We ran r²SCAN+rVV10 on Sb(0001) on IrO2(100) (rutile type) (remark: this method failed its lab check) and found that its ideal work of separation is 1.56 J/m2, its work of adhesion (capped at twice the metal surface energy) is 0.60 J/m2 and its wetting angle is 0 degrees.